First-principles data

galaxite (MnAl₂O₄) by HSE06 (remark: not the ground state) => V/N 10 Å^3/atom
Y6GeTe3Se2 (C2/m), (010) surface, 12.4 Å film by r²SCAN+SOC => work function Φ 2.8 eV